DFT results

| Compound | Space group | System | Functional | Remark | Substitution energy [eV] |
|---|---|---|---|---|---|
| La₂InSi₂ | P4/mbm | Ge_Si, on 1 of 12 sublattice sites | DFT-PBEsol | - | -0.20 |
| Mg₂Sc₃MnS₈ | R3̄m | Bi_Mg, on 1 of 4 sublattice sites | DFT-PBEsol | - | 2.72 |
| Sn₃Ge₄Si₅ | Pm | As_Ge (next to 2 Ge and 2 Si), on 1 of 8 sublattice sites | DFT-HSE06 | - | 0.49 |
| LiSc₂RuO₆ | P2₁/c | Zr_Sc, on 1 of 8 sublattice sites | PET-OMat-S (machine-learned potential) | not the ground state | -0.94 |
| V2W3C2N3 | P3m1 | S substituting for N (next to 6 W), 1 in 12 | DFT-HSE06 | - | 3.32 |
| Co2Ga2Ge | P-3m1 | Si substituting for Ga, 1 in 12 | DFT-PBEsol | - | -0.33 |
| tantalum(IV) selenide (TaSe₂) | Cm | Si_Se (site 1 of 2), on 1 of 24 sublattice sites | N12 | doubtful: it includes the strain energy of another functional's geometry | 2.34 |
| SrGe₂P₂ | R3̄m | C_P, on 1 of 14 sublattice sites | DFT-HSE06 | doubtful: it includes the strain energy of another functional's geometry | 2.67 |
| YbAgBi | P6₃mc | As_Bi, on 1 of 12 sublattice sites | MS-PBEl | doubtful: it includes the strain energy of another functional's geometry | -0.28 |
| A15 trichromium silicide | - | Ir_Cr, on 1 of 24 sublattice sites | DFT-HSE06 | doubtful: it includes the strain energy of another functional's geometry | -0.60 |
| Ca₃Mg₂Al₇ | C2/m | Hg_Al (6-fold site), on 1 of 21 sublattice sites | DFT-PBEsol | - | -0.21 |
| BaNb₇O₉ | P4/mmm | Ga_Nb (site 3 of 3), on 1 of 14 sublattice sites | MACE-MPA-0 (machine-learned potential) | - | 2.16 |